First-principles data

According to r2SCAN+rVV10, MoSeS (P-6m2) has a bulk modulus B_0 of 54 GPa.

According to r2SCAN, KC4N3 (P-1) has a bulk modulus B_0 of 11 GPa.

According to r2SCAN, ZnMg6CuO8 (P4/mmm) has a bulk modulus B_0 of 175 GPa.

At the r2SCAN level, Ca2Cu(AsO4)2·2H2O (P21/c) shows a bulk modulus B_0 of 75 GPa.

According to r2SCAN, BaYSi4 (Pbam) has a bulk modulus B_0 of 64 GPa.

At the r2SCAN level, Mg2Ni5CuB2 (P4/mbm) shows a bulk modulus B_0 of 167 GPa.

According to r2SCAN, HfCu3Se4 (P-43m) has a bulk modulus B_0 of 33 GPa.

At the r2SCAN level, Mg4Au5Ge (P4/mmm) shows a bulk modulus B_0 of 95 GPa.

According to r2SCAN, K2ZrSi3O9 (P63/m) has a bulk modulus B_0 of 69 GPa.

At the r2SCAN level, ZnCo3Y4 (Pmm2) shows a bulk modulus B_0 of 63 GPa.

At the r2SCAN level, Zn2Ni6Sc3 (Im-3m) shows a bulk modulus B_0 of 124 GPa.

According to r2SCAN+rVV10, IrPtS4 (C2/m) has a bulk modulus B_0 of 75 GPa.

At the r2SCAN level, TaCo4Cu (F-43m) shows a bulk modulus B_0 of 202 GPa.

At the r2SCAN level, Pt5Mn (C2/m) shows a bulk modulus B_0 of 237 GPa.

According to r2SCAN, Ti4AlSe4S4 (F-43m) has a bulk modulus B_0 of 60 GPa.

According to r2SCAN, ordered YGa1.5Al0.5 (Cm) has a bulk modulus B_0 of 81 GPa.

According to r2SCAN, Sn2Mg6Ge (Immm) has a bulk modulus B_0 of 49 GPa.

According to r2SCAN, CuCoLaSi2 (I-4m2) has a bulk modulus B_0 of 114 GPa.

According to r2SCAN+rVV10, Y8CTe3S3 (R-3m) has a bulk modulus B_0 of 72 GPa.

According to r2SCAN, Rh7Mo (Fm-3m) has a bulk modulus B_0 of 287 GPa.

At the r2SCAN level, Cu2Na2Si4O11 (P-1) shows a bulk modulus B_0 of 63 GPa.

At the r2SCAN+rVV10 level, TaAg3Te4 (P-43m) shows a bulk modulus B_0 of 22 GPa.

At the r2SCAN level, ZnRhDy (Pnma) shows a bulk modulus B_0 of 112 GPa.

At the r2SCAN level, PtPd9Mg2 (P4/mmm) shows a bulk modulus B_0 of 163 GPa.

According to r2SCAN, MoGdO4F (P21/c) has a bulk modulus B_0 of 86 GPa.

According to r2SCAN, Co3YGeB (P6/mmm) has a bulk modulus B_0 of 181 GPa.

At the r2SCAN level, Al3Ga4Y2 (Cmce) shows a bulk modulus B_0 of 82 GPa.

At the r2SCAN+U level, NiSeO4 (Pmn21) shows a bulk modulus B_0 of 88 GPa.

At the r2SCAN level, RhTiZr (Imma) shows a bulk modulus B_0 of 162 GPa.

According to r2SCAN, Ba5Ge4 (C2/m) has a bulk modulus B_0 of 28 GPa.

According to r2SCAN+U, WP4O12 (C2/c) has a bulk modulus B_0 of 54 GPa.

At the r2SCAN level, ZnPrSbO (P4/nmm) shows a bulk modulus B_0 of 68 GPa.